First-principles data

Crystal & Symmetry & Case & Functional & Remark & Result \\
\hline
gaseous In(NMe2) & - & name: (dimethylamido)indium & ωB97X-D3(BJ) & - & zero-point vibrational energy 2.200 eV \\
Si(111), with one Br on each top Si atom & - & etch step (*Si)3SiBr + Br(g) → (*Si)2SiBr2 + *Si• (Br• breaking the Si-Si back bond), 1.15 nm² cell & r²SCAN+rVV10 & not checked against measurements; without the halogen atom's spin-orbit coupling & adsorption energy before reaction (negative if bound) -0.38 eV; best-site reaction energy, ΔE$_r$, with the separated reactants as the zero of energy 1.42 eV \\
aqueous conversion of [Ba(C2H4O7P2)(H2O)6]²⁻ (distorted capped square antiprismatic, singlet, ligand bound by 3 phosphoryl O, protonated at alcohol O) to [Ba(C2H4O7P2)(H2O)5]²⁻ (dodecahedral, singlet, ligand bound by 3 phosphoryl O, protonated at alcohol O) & - & balanced by liquid water; ligand, in any protonation state: 1-hydroxyethane-1,1-diphosphonate & LC-ωPBE-D3(BJ)/SMD//B3LYP-D4 with no outer waters & not checked against measurements & ΔG°(25 °C) 9.9 kJ/mol \\
amorphous mixed oxide of indium, gallium and zinc in the atomic proportions 1:1:2 & - & Zn atom (bonded to 4 O; 3.77 Å from the defect) at interstitial H (charge -1; as H on metal; nearest metals Zn at 1.7 Å, In at 1.9 Å, Zn at 3.2 Å, Ga at 3.3 Å and Ga at 3.3 Å) & r2SCAN meta-GGA & such values missed their lab check; a learned potential made the glass; usually not the lowest form at this charge & QCC C_Q for Zn-67 -23.6 MHz; electric-field-gradient (EFG) asymmetry η 0.64 \\
H2O2 adsorbed on Ir(111), with a quarter layer of O in fcc hollows (2×2) & - & coverage 0.98 per nm², intact & r²SCAN+rVV10 & at best metastable, as a reacted form is lower in r2SCAN+rVV10 & Bader net charge on the adsorbed molecule or its fragments 0.08 e; work function change upon adsorption -0.12 eV \\
α-cristobalite SiO$_2$(101) terminated by 4.9 non-geminal single silanol groups per nm² & - & reaction O-SiH3* + H2O + H2O → O-SiH2(OH)* + H2 + H2O (co-reactant's ligand exchange; following O-H* + SiH3(NiPr2) → O-SiH3* + HNiPr2; the grafted Si is bonded to one O of the surface), 1.63 nm² supercell & transition-state theory on r²SCAN+rVV10 & this method missed its lab check on barriers; a higher saddle may lie on the way & common logarithm of the rate constant in s⁻¹ for the adsorbed reactant to cross the barrier at 100 °C -4.5; common logarithm of the rate constant in s⁻¹ for the adsorbed reactant to cross the barrier at 200 °C -1.2; common logarithm of the rate constant in s⁻¹ for the adsorbed reactant to cross the barrier at 300 °C 0.9; common logarithm of the rate constant in s⁻¹ for the adsorbed reactant to cross the barrier at 400 °C 2.4 \\
a shorted capacitor of wurtzite Al0.67Sc0.33N (0001) between Mo(110) electrodes & - & 10 cation planes thick, ordered alloy with zigzag chains of the rarer cation, bcc Mo strained to fit the film, abrupt single-domain model & LDA on r²SCAN+rVV10 geometries & not checked against measurements & out-of-plane electric field E$_{film}$ (negative if opposed to the polarization P) 1.6 MV/cm \\
Si-Si bond cleavage in Si(SiH$_3$)$_3$-SiH$_3$ (a cluster model of silicon) by F⁻ in aqueous solution & - & 3 additional explicit water molecules, 1 M etchant, direct pathway without adduct formation & r²SCAN-D4/SMD//B3LYP-D4 & this method missed its lab check; the change with temperature is unreliable & log10 of the reaction rate per bond in 1/s from the Eyring equation at 80 °C with 1 M etchant -8.3 \\
fluorinated monoclinic HfO2(001), with 7.6 bridging F per nm² & - & surface O atom (bonded to 4 Hf; 2.5 Å below the surface's top heavy atom; one of 8 alike) & r²SCAN ΔSCF on r²SCAN+rVV10 geometries & its lab check passed, but had no case like this; one of several forms of this termination; the surface is metastable, as it has a lower form & O 1s binding energy (referenced to the vacuum level, calibrated to one measured line) 536.84 eV; oxygen 1s core-electron binding energy shift (ΔCEBE) from the same level in the substrate 0.40 eV; initial-state part of BE(O 1s) − BE(substrate O 1s) 0.24 eV; O 1s final-state shift vs. the substrate line 0.16 eV \\
substitutional Ga on the Mo site in freestanding 2H-MoS$_2$ monolayer & - & - & r²SCAN+rVV10 & - & equilibrium charge state at midgap 0.00 e \\
Al & Fm-3m & Ta-O pair (Ta on Al's site and interstitial O), 108-site supercell, 2.16 Å apart, sharing 3 host neighbours, O beside 3 Al & r2SCAN meta-GGA & not checked against measurements; the interaction reaches far, so further shells and periodic images may matter & binding energy E$_b$ (positive values indicate an attractive interaction) -0.578 eV \\
dissociative electron ionisation of an isolated ReI$_2$ molecule giving neutral ReI, I⁺ and 2 outgoing electrons & - & - & PBE0-D3(BJ)//ωB97X-D3(BJ) & not checked against measurements; includes a large, rough spin-orbit shift; a ground state's spin is unsure & thermochemical threshold at 0 K 13.84 eV \\
oxygen vacancy with incorporated hydrogen near the interface between amorphous HfO$_2$ and the amorphous InGaZn$_4$O$_7$ beneath it & - & in the amorphous InGaZn$_4$O$_7$, 6.7 Å away from interface 1 & HISS & one site in one model; not checked against measurements & binding energy E$_b$ referenced to an isolated H atom, positive for a bound state, with the defect charge unchanged at +1 3.70 eV \\
amorphous In-Ga-Zn oxide (In:Ga:Zn = 1:1:4) & - & O atom (bonded to 1 In, 1 Ga and 2 Zn at 1.90 to 2.26 Å), defect-free, quenched sample 2 & HSE06 on r²SCAN geometries & such values missed their lab check; a learned potential made the glass & C_Q (e²qQ/h) of ¹⁷O -3.44 MHz \\
aluminum nitride (AlN) & P6$_3$mc & Ca solute atom at an Al lattice site near the I1 SF on (0001), charge state -1 & HSE06 on r²SCAN geometries & not checked against measurements & dopant segregation energy at the site closest to the fault plane, taken from the side of the polar fault with the lower dopant energy, negative values meaning segregation is favored 0.136 eV; dopant segregation energy at the most favorable site near the fault, taken from the side of the polar fault with the lower dopant energy, negative values meaning segregation is favored 0.006 eV \\
SiCl$_2$N(C(CH$_3$)(NCH(CH$_3$)$_2$))(CH(CH$_3$)$_2$)* → iPr-amd* + SiCl$_2$* on the Co/Si-terminated CoSi$_2$(110) surface & - & iPr-amd: N,N'-diisopropylacetamidinate & r²SCAN+rVV10//rev-vdW-DF2 & not checked against measurements & reaction energy at infinite separation of the adsorbed species -0.30 eV \\